Task: estimate the DFT (PBE) result for NbGe2 (I4/mmm).
Answer: C13 69.16 GPa, C33 301.5 GPa and C44 143.8 GPa

Task: estimate the r2SCAN+rVV10+SOC result for Pb3C2Ge (P3m1, trigonal) (remark: doubtful: it includes the strain energy of another functional's geometry).
Answer: formation energy per atom 1.1 eV atom⁻¹

Task: estimate the DFT (PBE) result for Mn6IrPd (P-6m2) (remark: doubtful).
Answer: density of states within about 0.2 eV of the Fermi energy 0.775 states/eV per atom

Q: What does r2SCAN meta-GGA give for Zn4CdS5 (I-4m2, tetragonal) (remark: doubtful: it includes the strain energy of another functional's geometry)?
A: The formation energy per atom is -0.9 eV atom⁻¹.

Task: estimate the DFT (PBEsol) result for AlBN2 (P3m1, trigonal).
Answer: cell volume per atom 8 Å³ per atom

Task: estimate the PBEsol+U result for TiMg2SiO6 (R3, rhombohedral).
Answer: calculated electronic band gap 3.8 eV

Task: estimate the vdW-DF-cx result for HgMgSe2 (P3m1, trigonal) (uniaxially strained by -1.5% along [1-100]) (remark: without LO-TO splitting).
Answer: highest Γ-point phonon frequency 271 1/cm

Task: estimate the DFT (PBE) result for wurtzite GaSb (B4-type starting model).
Answer: cell volume per atom 30 Å³ per atom

Task: estimate the DFT (PBE) result for TaNb4N5 (R-3m).
Answer: a-axis lattice constant 3.128 Å, c 38.27 Å, volumetric mass density 9.566 g/cc and average distance from each atom to its closest neighbor 2.201 Å

Task: estimate the PET-OMat-S (machine-learned potential) result for Pt3Cu (P-6m2).
Answer: cell volume per atom 15 Å³ per atom

Q: What does rSCAN give for VLaLiAs2 (Pmmm, orthorhombic)?
A: The net spin moment is 0.5 μ_B/atom.

Q: What does DFT-LDA give for 1T-HfSe2 (P-3m1, trigonal) (ε = -1.5% along [11-20], all other strain components zero) (remark: without LO-TO splitting)?
A: The highest Γ-point phonon frequency is 223 1/cm.

Task: estimate the r2SCAN meta-GGA result for HfTi2TaSi8 (Pm) (at 2 GPa).
Answer: density of states within about 0.4 eV of the Fermi energy 0.337 states/eV per atom

Task: estimate the r2SCAN meta-GGA result for a 2D sheet of FeNiPBr (-1.6% in-plane uniaxial strain perpendicular to the shortest lattice vector).
Answer: density of states within about 0.2 eV of the Fermi energy 0.510 states/eV per atom, elastic strain energy 1.690 meV/atom and 2D uniaxial stress σ (positive in tension) -1.090 N/m

Task: estimate the DFT (PBEsol) result for Ag3Ni2In (P-6m2) (+2% biaxial strain in the (0001) plane) (remark: doubtful).
Answer: elastic strain energy 6.722 meV/atom

Task: estimate the r2SCAN meta-GGA result for Co2PdZrSi4 (Pm, monoclinic) (at 8 GPa).
Answer: density of states within about 0.2 eV of the Fermi energy 0.377 states/eV per atom